According to r²SCAN+rVV10, BiAgBaS3 (space group No. 11) has a m*_DOS (electrons) of 0.95 m₀, an effective conduction band density of states (300 K) of 2.3e+19 cm^-3, an energy of the next conduction band above the lowest one of 0.45 eV, an effective hole mass of 1.6 m₀, an effective hole mass for density of states calculations of 4.0 m₀ and a VB effective density of states at 300 K of 2e+20 cm^-3. According to r²SCAN+U, La2FeCrO6 (space group P21/c) has a ratio of bulk modulus to shear modulus of 2.01, a longitudinal wave velocity of 6.70 km/s, a shear-wave speed cs of 3.67 km/s, a mean sound velocity vm of 4.09 km/s, a θ_Debye of 531 K and a minimum lattice thermal conductivity κ_min of 1.5 W/m-K. At the r2SCAN meta-GGA level, Al5Rh2 (space group No. 194) shows a worst-axis resistivity scaling figure of merit ρ0 × λ of 68.6 ×10⁻¹⁶ Ω m². According to r2SCAN meta-GGA, Sn2Ga5In4 (space group No. 10) has an avg. Bader vol. (In) of 25.0 Å^3, an avg. Bader vol. (Ga) of 20.7 Å^3 and an avg. Bader vol. (Sn) of 29.4 Å^3.